First-principles data

Within PBEsol, monoclinic Ni3Pd4Co3 [#8] (-0.8% uniaxial deformation along [100]) is found to have a cell volume per atom of 12 Å³/atom.
CdZn3S4 [P-43m] (on the lattice of CdZn3Se4) was studied in r2SCAN+D3(BJ), where its incompressibility equals 38 GPa.
Ge3TiO8 [C2/m] (on the lattice of Ge3SiO8) was studied in r2SCAN, where its average nearest-neighbor distance equals 1.849 Å and its mean distance between the titanium site and the 6 closest atoms equals 1.905 Å.
orthorhombic HgZnSeTe [#25] was studied in LDA (remark: doubtful), where its GH equals 19.59 GPa, its VRH Young's modulus equals 52.64 GPa, its Poisson's ratio from the Hill-averaged bulk and shear moduli equals 0.344, its polycrystalline P-wave velocity equals 3.402 km s⁻¹, its polycrystalline shear wave velocity equals 1.659 km s⁻¹ and its Debye temperature ΘD from the average sound velocity equals 183.7 K.
Within PBEsol, tetragonal MnAg7As4 [#111] (at a pressure of 1 GPa) is found to have an average DOS within approximately ±0.4 eV of the Fermi level of 0.336 states/eV per atom, a spin polarization near EF of 21.70 % and a maximum site-projected spin moment of 3.129 Bohr magnetons.
trigonal MoSSe [#164] was studied in PBE+D3(BJ), where its GH equals 42.99 GPa, its VRH Young's modulus equals 103.8 GPa, its elastic stiffness c11 equals 207.3 GPa, its elastic stiffness c12 equals 47.15 GPa and its elastic stiffness c13 equals 12.35 GPa.
Within rVV10, rhombohedral GeSi2C2 [#160] is found to have a lattice parameter along the a axis of 3.089 Å, a c-axis length of 49.62 Å, a ρ of 3.713 g/cm3 and an average nearest-neighbor distance of 1.913 Å.
Ba2LaRuO6 [R-3] (at 5 GPa) was studied in WC, where its net magnetization equals 0.3 Bohr magnetons per atom.